AgCuIn3 (P3m1) | DFT (PBEsol) | ρ0λ along c: 9.979 10⁻¹⁶ Ω m²